DFT results

Ta₂Mn₃Os [R3̄m, #166] / r²SCAN / net spin moment 0.00 μB/atom
HfTiMn₂Ir₂Al₂ [P4̄m2, #115], 193Ir Mössbauer spectroscopy / r²SCAN / Ir IS vs. Ir metal 0.93 mm/s
SrIr₁₂B₆ [R3̄m, #166] / r²SCAN / average volume per atom 13.0 A^3/atom
Cu₃Ag [Cmmm, #65] / r²SCAN / L* value 86 / CIE a* 2 / CIELAB yellow-blue coordinate b* 9 / colour coordinate C* (CIELAB) 9
Gd₃CmZr₄O₁₄ [R3̄m, #166] / r²SCAN / valence band edge splitting ΔE_v between spin channels 0.71 eV / energy of the other spin channel's band edge above the conduction band minimum 0.04 eV
CsAu₂PSe₄ [I222, #23] / r2SCAN+rVV10 / calculated energy band gap 1.45 eV
C₁₄H₁₀N₄O₄ [P1̄, #2] / r2SCAN+rVV10 / effective electron mass at 6° to the a* axis 3.0 m₀ / conduction-band effective mass at 6° to the b direction 7.1 m₀ / electron effective mass along a direction 5° from the reciprocal axis c* 38 m₀
Sr₄CrNb₃O₁₂ [Im3̄m, #229] / r2SCAN+U / μ_0M 0.046 T / DOS spin polarization at E_F -100 %